Computed values

Formula & Symmetry & Case & Theory & Result & measured \\
\hline
HgCdCs₂F₆ & Fm3̄m, #225 & - & DFT (PBE) & a-axis length 9.217 angstrom & - \\
ordered Cd₀.₈Hg₀.₂S & I4̄m2, #119 & - & DFT (PBE) & a-axis length 4.208 angstrom; c lattice constant 29.68 angstrom; mass density 5.122 g cm⁻³; mean nearest-neighbour distance 2.572 angstrom; minimum interatomic distance 2.568 angstrom & Cd0.8Hg0.2S (phase not stated): density 5.492 g/cm³ (orthorhombic, calculated from X-ray cell) \\
Ti₂PbSrO₆ & I4mm, #107 & gallium-for-lead substitution (Ga_Pb), 1/4 substitution & DFT (PBE) & a-axis length 5.417 angstrom; c lattice constant 9.282 angstrom; mean dopant–neighbour distance over the 8 closest atoms 2.571 angstrom; relative change in volume per atom 5.888 % & - \\
SnZnAsSb & R3m, #160 & - & DFT (PBEsol) & a-axis length 4.258 angstrom; c lattice constant 21.19 angstrom & - \\
LaErO3 & P3m1 & - & DFT (PBE) & a-axis length 3.813 angstrom; c lattice constant 6.007 angstrom; mass density 7.776 g cm⁻³; mean nearest-neighbour distance 2.324 angstrom; minimum interatomic distance 2.211 angstrom & - \\
HfTa2C3 & P-3m1 & N substituting for C (next to 3 Hf and 3 Ta), 1 in 12 & DFT (PBEsol) & a-axis length 3.175 angstrom; c lattice constant 7.756 angstrom; mean dopant–neighbour distance over the 6 closest atoms 2.274 angstrom; relative change in volume per atom -0.406 % & - \\
Ag & Cmcm & - & DFT (PBE) & a-axis length 2.935 angstrom; unit cell dimension b 5.057 angstrom; c lattice constant 4.812 angstrom; mass density 10.03 g cm⁻³; mean nearest-neighbour distance 2.923 angstrom; average nearest-neighbor distance around Ag (CN = 12) 2.934 angstrom & Ag (cubic close-packed, Fm-3m): density 10.5 g/cm³ \\
ordered Hf₀.₅Ti₀.₅Si₂ & C2/m, #12 & aluminum-for-silicon substitution (Al_Si) (next to 3 Hf, 4 Si and 1 Ti), 6.25% Al doping & DFT (PBE) & a-axis length 14.06 angstrom; unit cell dimension b 3.638 angstrom; c lattice constant 7.264 angstrom; mean dopant–neighbour distance over the 8 closest atoms 2.700 angstrom; relative change in volume per atom 0.478 % & - \\
Pt₃SnSSe₇ & Pm, #6 & - & PBE+D3(BJ) & a-axis length 6.521 angstrom; unit cell dimension b 3.769 angstrom; c lattice constant 10.21 angstrom & - \\
V₂NbTaO₁₀ & Pm, #6 & - & DFT (r2SCAN) & a-axis length 3.975 angstrom; unit cell dimension b 3.713 angstrom; c lattice constant 12.35 angstrom; angle β between the conventional lattice vectors a and c 90.02 deg & - \\
ordered Hf₀.₄Zr₀.₆S₂ & - & selenium-for-sulfur substitution (Se_S) (site 2 of 5) in a sheet, 1/20 substitution & DFT (r2SCAN) & a-axis length 3.686 angstrom; unit cell dimension b 16.03 angstrom; distance between the outermost atomic planes 3.106 angstrom; mean dopant–neighbour distance over the 3 closest atoms 2.687 angstrom; ΔA_atom/A_atom 0.321 % & - \\
Cd3S2Te & P3m1 & under -3% of biaxial strain in the (0001) plane (on the ordered crystal's own axes) & DFT (LDA) & a-axis length 4.100 angstrom; c lattice constant 10.70 angstrom & - \\
PdSeS & Pca2₁, #29 & phosphorus-for-sulfur substitution (P_S), 25% P doping & rev-vdW-DF2 & a-axis length 6.020 angstrom; unit cell dimension b 6.092 angstrom; c lattice constant 6.070 angstrom; mean dopant–neighbour distance over the 3 closest atoms 2.378 angstrom; relative change in volume per atom -8.341 % & - \\
Mg2SnSiN4 & I-4 & In substituting for Mg (site 1 of 2), under +3% of biaxial strain in the (001) plane, 10% In & DFT (PBEsol) & a-axis length 4.852 angstrom; c lattice constant 8.558 angstrom; mean dopant–neighbour distance over the 4 closest atoms 2.239 angstrom; relative change in volume per atom 1.857 % & - \\
Ga₄P₂AsSb & R3m, #160 & - & DFT (PBE) & a-axis length 4.061 angstrom; c lattice constant 39.89 angstrom; mass density 4.699 g cm⁻³; mean nearest-neighbour distance 2.438 angstrom; minimum interatomic distance 2.373 angstrom & - \\
GaIn₃Te₂Se₂ & P3m1, #156 & aluminum-for-indium substitution (Al_In) (next to 1 In and 3 Se), 1/12 substitution & PBE+D3(BJ) & a-axis length 4.099 angstrom; c lattice constant 16.91 angstrom; mean dopant–neighbour distance over the 4 closest atoms 2.529 angstrom; relative change in volume per atom -1.040 % & - \\
CdGaInO₄ & R3m, #160 & - & DFT (PBEsol) & a-axis length 3.383 angstrom; c lattice constant 27.11 angstrom; mass density 6.692 g cm⁻³; mean nearest-neighbour distance 2.040 angstrom; average nearest-neighbor distance around Cd (CN = 4) 2.160 angstrom & - \\
GeSi₂C₂Sn & Imm2, #44 & - & DFT (PBEsol) & a-axis length 3.117 angstrom; unit cell dimension b 11.40 angstrom; c lattice constant 4.981 angstrom; mass density 5.096 g cm⁻³; mean nearest-neighbour distance 2.044 angstrom; minimum interatomic distance 1.863 angstrom & - \\
ordered In₀.₅Ga₀.₅S & R3m, #160 & - & PBE+D3(BJ) & a-axis length 3.728 angstrom; c lattice constant 23.61 angstrom & - \\
hafnium oxide & - & thin (100)-oriented layer, approximately 10 Å thick & DFT (PBEsol) & a-axis length 4.998 angstrom; unit cell dimension b 5.021 angstrom; mean nearest-neighbour distance 1.994 angstrom; distance between the outermost atomic planes 10.11 angstrom & - \\
iron(III) niobate & F222, #22 & zinc-for-iron substitution (Zn_Fe), 1/8 substitution & DFT (PBE) & a-axis length 5.458 angstrom; unit cell dimension b 5.459 angstrom; c lattice constant 10.12 angstrom; mean dopant–neighbour distance over the 6 closest atoms 2.116 angstrom; relative change in volume per atom 0.112 % & - \\
CuSb₂GaTe₅ & P3m1, #156 & iodine-for-tellurium substitution (I_Te) (site 5 of 5), 1/20 substitution & PBE+D3(BJ) & a-axis length 4.135 angstrom; c lattice constant 16.48 angstrom; mean dopant–neighbour distance over the 3 closest atoms 3.164 angstrom; relative change in volume per atom 1.314 % & - \\
Ni₃Pt₂Co₃ & P4̄m2, #115 & at a (001) biaxial strain of +0.8% & DFT (LDA) & a-axis length 3.598 angstrom; c lattice constant 7.059 angstrom & - \\
Sn4S3Se4Te & P3m1 & As substituting for S (site 2 of 3), 16.7% As & r²SCAN+D3(BJ) & a-axis length 3.807 angstrom; c lattice constant 24.45 angstrom; mean dopant–neighbour distance over the 3 closest atoms 2.782 angstrom; relative change in volume per atom -0.650 % & - \\
In₃PSb₂ & Cm, #8 & - & DFT (PBEsol) & a-axis length 7.710 angstrom; unit cell dimension b 13.38 angstrom; c lattice constant 4.458 angstrom & - \\
MoTaCN & P3m1, #156 & - & DFT (PBE) & a-axis length 2.936 angstrom; c lattice constant 5.790 angstrom & - \\
NiIr₁₁ & P6̄m2, #187 & - & DFT (PBE) & a-axis length 2.736 angstrom; c lattice constant 26.47 angstrom & - \\
ordered Zr₀.₅Ti₀.₅N & R3̄m, #166 & - & DFT (PBEsol) & a-axis length 3.108 angstrom; c lattice constant 15.17 angstrom & - \\
In2GaAs3 & P3m1 & - & DFT (PBE) & a-axis length 4.272 angstrom; c lattice constant 10.48 angstrom; mass density 5.255 g cm⁻³; mean nearest-neighbour distance 2.583 angstrom; minimum interatomic distance 2.497 angstrom & - \\
PbFCl & P6₃/mmc, #194 & oxygen-for-fluorine substitution (O_F), 25% O doping & DFT (PBE) & a-axis length 4.171 angstrom; c lattice constant 8.547 angstrom; mean dopant–neighbour distance over the 3 closest atoms 2.408 angstrom; relative change in volume per atom -1.050 % & - \\
WTaS₄ & P6̄m2, #187 & antimony-for-tantalum substitution (Sb_Ta), 1/4 substitution & PBE+D3(BJ) & a-axis length 3.267 angstrom; c lattice constant 12.05 angstrom; mean dopant–neighbour distance over the 6 closest atoms 2.597 angstrom; relative change in volume per atom 2.660 % & - \\
AlGaIn₂P₄ & P4̄m2, #115 & mercury-for-aluminum substitution (Hg_Al), 1/4 substitution & DFT (r2SCAN) & a-axis length 4.009 angstrom; c lattice constant 11.53 angstrom; mean dopant–neighbour distance over the 4 closest atoms 2.542 angstrom; relative change in volume per atom 1.251 % & - \\